1. polar Pca2₁ phase of ZrO<sub>2</sub> with 12.5 cat.% Lu and 12.5 cat.% Ta, zero stress, single Zr<sub>24</sub>Lu<sub>4</sub>Ta<sub>4</sub>O<sub>64</sub> SQS, homogeneous polarization switching via the tetragonal phase: r2SCAN+rVV10 (remark: this method missed its lab check; real films switch at far lower fields) intrinsic coercive field for forward switching, from the steepest slope of the energy path 10.2 MV/cm, E<sub>c</sub>,int from the path's maximum slope, backward direction 10.7 MV/cm
2. amorphous Si-O-C network in which 9% of the atoms are C and none are H (model stoichiometry Si<sub>42</sub>C<sub>10</sub>O<sub>64</sub>), reaction Si-C + HF → Si-F + H-C of one molecule with one Si-C bond, scission of one typical 1.89 Å bond, first shell of attacked Si: 2 O + 2 C, of departing C: 4 Si, Si–C–Si angles involving this bond 84°, 103° and 112°: r2SCAN on r2SCAN+rVV10 geometries (remark: barely checked against measurements; the glass is a bond-switching model; probably about 0.2 eV too low, to judge by coupled cluster on molecules) E<sub>TS</sub> (vs. free gas + empty glass) 2.27 eV, activation energy relative to the molecule's lowest-energy state next to the bond 2.02 eV
3. Ge in place of one Mo atom in the top plane of the stepped Mo(321) surface: r2SCAN+rVV10 on rescaled rev-vdW-DF2 geometries (remark: the same calculation in rev-vdW-DF2 missed its lab check on pure metals) substitution energy of Ge for Mo relative to bulk Ge and bulk Mo -2.12 eV, ΔE<sub>seg</sub> (this site minus the equivalent site at 4.0 Å depth) -2.19 eV
4. gaseous AlMe2(CF3), name: dimethyl(trifluoromethyl)aluminium: B2GP-PLYP-D3(BJ)//ωB97X-D3(BJ) adiabatic ionization energy (AIE) 9.38 eV
5. amorphous 3:2:1 indium-gallium-zinc oxide, O atom (bonded to 3 In and 1 Ga; 2.60 Å from the defect) at an O vacancy (charge 0; the missing O was bonded to 2 In and 2 Ga; nearest metals In at 2.1 Å, In at 2.1 Å, Ga at 2.1 Å, Ga at 2.4 Å and In at 3.5 Å): HSE06 on r2SCAN geometries (remark: such values missed their lab check; a learned potential made the glass) ¹⁷O quadrupole coupling constant (C_Q) -3.68 MHz
6. Si(110), with one H on each top Si atom, after replacing 7.2 H per nm² by Cl, 1.25 nm² cell: r2SCAN+rVV10 mean net atomic charge (Bader) of added Cl with 1 Si neighbors -0.75 e, mean length of the Cl-Si bonds formed by added Cl with Si coordination number 1 2.063 angstrom
7. clean Cu(111) surface, reaction [C2H3O2]* + Hf(MeCp)2Me(OMe) → Me* + [C2H3O2]Hf(MeCp)2(OMe)* (Hf(MeCp)2Me(OMe) = methoxo(methyl)bis(methylcyclopentadienyl)hafnium) at a full inhibitor layer of acetic acid (bound by AcOH → C2H3O2* + ½ H2; 6.7 per nm²), 1.48 nm² supercell, gas pressure 10 Pa: transition-state theory on optB88-vdW//r2SCAN+rVV10 (remark: not checked against measurements; a higher saddle may lie on the way; an unconfirmed saddle; with estimated vibrations) Arrhenius activation energy referenced to the adsorbed state at 250 °C 2.45 eV, log10(k/s⁻¹) from the adsorbed state at 250 °C -12.0, log10 of the reactive uptake coefficient at 250 °C -24.2
8. H<sub>2</sub>* dissociation to 2 H* on Ir(111) pre-covered with 13.6 F atoms/nm², surface cell area 1.03 nm²: RPBE//rev-vdW-DF2 (remark: it binds differently on the clean surface; the clean surface's value is doubtful) coverage-induced shift of the transition-state energy from its clean-surface value, both relative to the gas phase -0.32 eV
9. theta-copper dialuminide, Fe-on-Cu substitution (FeCu): GGA-PBEsol (remark: not checked against measurements) relaxation volume -3.2 Å^3, solute local moment 0.0 μ_B, defect-induced magnetic moment change ΔM 0.0 μ_B, rate of change of formation energy with (001) in-plane biaxial tensile strain -1 meV/%, strain derivative of the defect formation energy under uniaxial tension along [100] 0 meV/%
10. the reaction Al(N(CH3)2)I* → Al(N(CH3)2)* + I* on Al-terminated Al3Ta(110): RPBE//rev-vdW-DF2 activation energy from the adsorbed reactant 0.65 eV
11. the reaction Al(Me-amd)(CH3)* → Al(CH3)* + Me-amd* on Ni(111), Me-amd: N,N'-dimethylacetamidinate: harmonic transition-state theory on optB88-vdW//rev-vdW-DF2 (remark: the same calculation in rev-vdW-DF2 missed its lab check on barriers) lg(k<sub>fwd</sub>/s⁻¹) at 200 °C 8.2, lg(k<sub>fwd</sub>/s⁻¹) at 300 °C 9.2, lg(k<sub>fwd</sub>/s⁻¹) at 400 °C 9.8, log10 of the backward rate constant in site⁻¹ s⁻¹ at 300 °C and unit coverages 9.8
12. orthorhombic Rh<sub>2</sub>Si in Pnma, Si_Rh–V_Rh defect complex: r²SCAN (remark: this method missed its lab check on diffusion in compounds) defect formation energy (effective), E<sub>f</sub>^eff, for the on-stoichiometry crystal at 300 °C 3.82 eV